Simulation summary

Calculations on Ge on Al's site next to Sc on Al's site in wurtzite AlN in P63mc (charge +1, atom: Sc with 4 N at 2.03 to 2.08 Å, part of the defect) with PBEsol ΔSCF on r²SCAN geometries (remark: such values missed their lab check, which had only other elements) yield a core-level Sc 2p binding-energy shift (relative to Sc on Al's site at charge 0) of 0.56 eV.

With HSE06 ΔSCF on r²SCAN geometries, we obtain for C on Si's site next to Sc on Si's site in 4H-SiC in P63mc (4H polytype, charge -1, on the Si site with 4 C at 1.88 to 1.89 Å, atom: Sc with 4 C at 2.10 to 2.15 Å, part of the defect) (remark: such values missed their lab check, which had only other elements) a core-level Sc 2p binding-energy shift (relative to Sc on Si's site at charge -1) of -0.05 eV.

With HSE06 ΔSCF on r²SCAN geometries, we obtain for a scandium–zirconium defect pair (Sc_Hf–Zr_Hf) in m-hafnium oxide (charge -1, atom: Sc with 7 O at 2.06 to 2.32 Å, part of the defect) (remark: such values missed their lab check, which had only other elements) a core-level Sc 2p binding-energy shift (relative to Sc on Hf's site at charge -1) of 0.02 eV.